Q: What does DD-r2SCAN give for a Sb substitutional on Si adjacent to a Ge vacancy in zincblende SiGe (F-43m) (ordered compound, not a random alloy, M_tot(q = 0) = 1 μB, M_tot(q = -1) = 0 μB) (remark: the same atoms are lower as another defect; may be a broken-symmetry spin state; it has rearranged away from the named sites)?
A: The (0/-) thermodynamic transition level above the valence band edge is 0.73 eV and the (0/-) thermodynamic transition level below the conduction band edge is 0.37 eV.

Q: What does r2SCAN+rVV10 with spin–orbit coupling give for S substituting for Se in free-standing monolayer 1T-ZrSe2 (remark: such values missed their lab check)?
A: The (2+/0) thermodynamic transition level above the valence band edge is -0.88 eV, the (2+/0) thermodynamic transition level below the conduction band edge is 1.57 eV and the ε(+2/0) vs. vacuum is -6.72 eV.

Task: estimate the HSE06 + a hydrogenic model with r2SCAN's band mass result for a Mg substitutional on As in monoclinic As2Te3 (Wyckoff letter i, multiplicity 4, bonded to 6 Te, mean bond length 2.88 Å) (remark: spin-orbit coupling matters here, and is left out; this method missed its lab check).
Answer: (0/-) thermodynamic transition level above the valence band edge 0.00 eV and (0/-) thermodynamic transition level below the conduction band edge 0.76 eV

As measured, SiC (4H, P63mc) has a defect level above the valence band of 0.35 eV (for B, acceptor, shallow level).
Q: What does DD-r2SCAN give for a B substitutional on C in 4H-SiC (ground-state configuration in each charge state) (remark: not checked against measurements)?
A: The (0/-) thermodynamic transition level above the valence band edge is 0.83 eV, the pressure coefficient of ε(0/-1) − EV is 3 meV/GPa and the d[EC − ε(0/-1)]/dP is 0 meV/GPa.

Task: estimate the HSE06 result for La on Cu's site in Cu2O (Pn-3m) (remark: spin-orbit coupling matters here, and is left out; a less sure level; less sure for a partly filled d or f shell).
Answer: (2+/+) thermodynamic transition level above the valence band edge 1.27 eV and (2+/+) thermodynamic transition level below the conduction band edge 0.76 eV

Task: estimate the r2SCAN with HSE06 band edges result for a Ti interstitial defect in Si2ON2 (Cmc21) (remark: a lower state may be missing; less sure for a partly filled d or f shell; a charge may not be stable; an unsure finite-size correction; the carriers may be the host's own; the host's gap may be too narrow; the guest may have taken a host atom's site).
Answer: (2-/3-) thermodynamic transition level above the valence band edge 6.47 eV and (2-/3-) thermodynamic transition level below the conduction band edge 0.14 eV

Q: What does r2SCAN+rVV10 give for Ga adatom on a freestanding GaS monolayer (remark: such values missed their lab check)?
A: The (+/0) thermodynamic transition level above the valence band edge is 2.14 eV, the (+/0) thermodynamic transition level below the conduction band edge is 0.67 eV, the ε(+1/0) vs. vacuum is -4.35 eV, the (0/-) thermodynamic transition level above the valence band edge is 2.37 eV, the (0/-) thermodynamic transition level below the conduction band edge is 0.43 eV and the ε(0/-1) vs. vacuum is -4.12 eV.

Q: What does DD-r2SCAN give for a C interstitial defect in beta-Si3N4 (μ_tot(q = -1) = 1 μB, μ_tot(q = -2) = 0 μB, q = -1 in a metastable atomic configuration)?
A: The (-/2-) thermodynamic transition level above the valence band edge is 3.67 eV and the (-/2-) thermodynamic transition level below the conduction band edge is 3.28 eV.

Q: What does DD-RSH-CAM give for an As substitutional on O in alpha-quartz SiO2 (P3221) (remark: an unsure finite-size correction; the carriers may be the host's own; a charge may not be stable; the host's gap may be too wide; this method missed its lab check)?
A: The (5+/4+) thermodynamic transition level above the valence band edge is 1.96 eV and the (5+/4+) thermodynamic transition level below the conduction band edge is 8.97 eV.

Task: estimate the DD-RSH-CAM result for a Ru interstitial defect in 2H-WS2 (remark: a lower state may be missing; less sure for a partly filled d or f shell; a charge may not be stable; this method missed its lab check).
Answer: (2+/+) thermodynamic transition level above the valence band edge 0.20 eV, (2+/+) thermodynamic transition level below the conduction band edge 1.42 eV, (-/2-) thermodynamic transition level above the valence band edge 1.39 eV and (-/2-) thermodynamic transition level below the conduction band edge 0.23 eV

Q: What does dielectric-dependent range-separated hybrid r2SCAN give for Hf substituting for S in free-standing monolayer 1T-HfS2 (remark: such values missed their lab check)?
A: The (0/-) thermodynamic transition level above the valence band edge is 2.53 eV, the (0/-) thermodynamic transition level below the conduction band edge is 0.52 eV and the ε(0/-1) vs. vacuum is -4.96 eV.

Q: What does DD-RSH-CAM give for interstitial Ni in monoclinic HfO2 (P21/c) (remark: a lower state may be missing; less sure for a partly filled d or f shell; the carriers may be the host's own; a charge may not be stable; this method missed its lab check)?
A: The (4+/2+) thermodynamic transition level above the valence band edge is 0.82 eV and the (4+/2+) thermodynamic transition level below the conduction band edge is 5.96 eV.

Task: estimate the r2SCAN+rVV10 result for Ir_Mo defect in a free-standing 2H-MoS2 monolayer (remark: such values missed their lab check).
Answer: (2+/+) thermodynamic transition level above the valence band edge -0.32 eV, (2+/+) thermodynamic transition level below the conduction band edge 2.09 eV, ε(+2/+1) vs. vacuum -6.48 eV, (+/0) thermodynamic transition level above the valence band edge 0.75 eV, (+/0) thermodynamic transition level below the conduction band edge 1.01 eV and ε(+1/0) vs. vacuum -5.41 eV

Task: estimate the HSE06 (relaxed in HSE06) result for interstitial oxygen in amorphous InGaZnO4 quenched at 270 K/ps (at a site where it rests at charge 0 as a peroxide ion, with O bonded to In at 2.17 Å, In at 2.23 Å, In at 2.24 Å, and O bonded to Ga at 1.90 Å, In at 2.25 Å) (remark: a learned potential made the glass; not checked against measurements, and a related check on crystals missed; one site in one model).
Answer: (0/2-) thermodynamic transition level above the valence band edge 1.37 eV

Task: estimate the rev-vdW-DF2 result for CO on Se's site in free-standing monolayer 2H-MoSe2 (remark: such values missed their lab check).
Answer: (-/2-) thermodynamic transition level above the valence band edge 1.95 eV, (-/2-) thermodynamic transition level below the conduction band edge -0.46 eV and ε(-1/-2) vs. vacuum -3.58 eV

Q: What does dielectric-dependent range-separated hybrid r2SCAN give for an adatom of W on free-standing monolayer 2H-WTe2 (remark: the same atoms are lower as another defect; such values missed their lab check)?
A: The (+/0) thermodynamic transition level above the valence band edge is 0.48 eV, the (+/0) thermodynamic transition level below the conduction band edge is 1.42 eV and the ε(+1/0) vs. vacuum is -4.72 eV.

Q: What does r2SCAN give for a substitutional Cu atom in cubic diamond (C) (ground-state configuration in each charge state)?
A: The (-/2-) thermodynamic transition level above the valence band edge is 3.57 eV, the pressure coefficient of ε(-1/-2) − EV is 3 meV/GPa and the d[EC − ε(-1/-2)]/dP is 2 meV/GPa.

Q: What does HSE06 give for a Co interstitial defect in beta-Ga2O3 (C2/m) (remark: a lower state may be missing; less sure for a partly filled d or f shell; the host's gap may be too narrow; this method missed its lab check)?
A: The (3+/2+) thermodynamic transition level above the valence band edge is 1.18 eV, the (3+/2+) thermodynamic transition level below the conduction band edge is 3.04 eV, the (2+/+) thermodynamic transition level above the valence band edge is 3.13 eV and the (2+/+) thermodynamic transition level below the conduction band edge is 1.10 eV.

Task: estimate the DD-RSH-CAM result for a Cr interstitial defect in In4AsP3 (P-43m) (ordered phase of the alloy) (remark: a lower state may be missing; less sure for a partly filled d or f shell; a charge may not be stable; this method missed its lab check).
Answer: (2+/+) thermodynamic transition level above the valence band edge 0.28 eV and (2+/+) thermodynamic transition level below the conduction band edge 0.89 eV

Q: What does r2SCAN give for a Si substitutional on Zr adjacent to the O self-interstitial in m-ZrO2 (ground-state configuration in each charge state) (remark: not checked against measurements)?
A: The (+/0) thermodynamic transition level above the valence band edge is 0.62 eV, the pressure coefficient of ε(+1/0) − EV is 2 meV/GPa and the d[EC − ε(+1/0)]/dP is -1 meV/GPa.

Task: estimate the HSE06 result for Ni_Mo defect in a free-standing 2H-MoTe2 monolayer (remark: such values missed their lab check).
Answer: (0/-) thermodynamic transition level above the valence band edge 0.87 eV, (0/-) thermodynamic transition level below the conduction band edge 0.70 eV and ε(0/-1) vs. vacuum -4.35 eV

Q: What does r2SCAN+rVV10 with HSE06 band edges give for Na on As's site in As2Se3 (C2/m) (on the 4i site with 3 Se neighbours at a mean 2.47 Å) (remark: this method missed its lab check)?
A: The (0/2-) thermodynamic transition level above the valence band edge is 0.21 eV and the (0/2-) thermodynamic transition level below the conduction band edge is 0.85 eV.

Task: estimate the PBEsol on r2SCAN geometries result for an interstitial Sb impurity in hydrogenated silicon carbonitride dielectric (amorphous SiCN:H, [H] = 39 at.%) (lowest-energy site per supercell, averaged over supercells) (remark: not checked against measurements; the glass is a bond-switching model; inside a band).
Answer: (3+/2+) thermodynamic transition level above the valence band edge -0.66 eV and (2+/+) thermodynamic transition level above the valence band edge -0.20 eV

Task: estimate the r2SCAN result for a Si substitutional on La adjacent to an O vacancy in hexagonal La2O3 (P-3m1) (ground-state configuration in each charge state) (remark: not checked against measurements).
Answer: (3+/2+) thermodynamic transition level above the valence band edge 2.95 eV, pressure coefficient of ε(+3/+2) − EV -10 meV/GPa and d[EC − ε(+3/+2)]/dP 12 meV/GPa

Task: estimate the G0W0 from r2SCAN + r2SCAN relaxation energies result for a W interstitial defect in rutile (TiO2) (remark: a lower state may be missing; spin-orbit coupling matters here, and is left out; less sure for a partly filled d or f shell; the host's gap is unsure; not converged with the cell's size; not checked against measurements).
Answer: (+/0) thermodynamic transition level above the valence band edge 2.77 eV

Task: estimate the HSE06 result for a Ta substitutional on Ge in hexagonal GeO2 (remark: spin-orbit coupling matters here, and is left out; less sure for a partly filled d or f shell; the host's gap may be too narrow; this method missed its lab check).
Answer: (+/-) thermodynamic transition level above the valence band edge 4.98 eV and (+/-) thermodynamic transition level below the conduction band edge 0.87 eV

Q: What does r2SCAN with HSE06 band edges give for a Si substitutional on O in B-Ta2O5 (4e position, CN = 2 (Ta), average neighbour distance 1.91 Å) (remark: a lower state may be missing; an unsure finite-size correction; the host's gap is unsure)?
A: The (6+/4+) thermodynamic transition level above the valence band edge is 3.71 eV and the (6+/4+) thermodynamic transition level below the conduction band edge is 1.03 eV.

Q: What does r2SCAN with HSE06 band edges give for interstitial Co in Ta3N5 (Cmcm) (remark: a lower state may be missing; less sure for a partly filled d or f shell)?
A: The (2+/+) thermodynamic transition level above the valence band edge is 1.09 eV, the (2+/+) thermodynamic transition level below the conduction band edge is 1.18 eV, the (+/0) thermodynamic transition level above the valence band edge is 2.16 eV and the (+/0) thermodynamic transition level below the conduction band edge is 0.11 eV.

Q: What does dielectric-dependent range-separated hybrid r2SCAN give for N-for-Te substitution in a freestanding monolayer of GaTe (remark: the defect holds the carrier little better than the perfect sheet does; a charge is only barely stable; such values missed their lab check)?
A: The (+/0) thermodynamic transition level above the valence band edge is 0.20 eV, the (+/0) thermodynamic transition level below the conduction band edge is 2.63 eV and the ε(+1/0) vs. vacuum is -5.89 eV.

Q: What does r2SCAN with HSE06 band edges give for interstitial Si in GaAl7N8 (Cm) (an ordered alloy) (remark: a lower state may be missing; an unsure finite-size correction; the host's gap may be too narrow)?
A: The (4+/2+) thermodynamic transition level above the valence band edge is 2.24 eV, the (4+/2+) thermodynamic transition level below the conduction band edge is 2.99 eV, the (2+/0) thermodynamic transition level above the valence band edge is 3.44 eV and the (2+/0) thermodynamic transition level below the conduction band edge is 1.79 eV.

Q: What does HSE06 + a hydrogenic model with r2SCAN's band mass give for C on As's site in zinc-blende InAs (F-43m) (remark: spin-orbit coupling matters here, and is left out; this method missed its lab check)?
A: The (0/-) thermodynamic transition level above the valence band edge is 0.02 eV and the (0/-) thermodynamic transition level below the conduction band edge is 0.40 eV.

Task: estimate the r2SCAN+rVV10 on r2SCAN geometries result for an extra lanthanum atom in amorphous hydrogenated silicon carbide (a-SiC:H) with H content of 42% (lowest-energy site per supercell, averaged over supercells) (remark: not checked against measurements; the glass is a bond-switching model).
Answer: (3+/+) thermodynamic transition level above the valence band edge 0.13 eV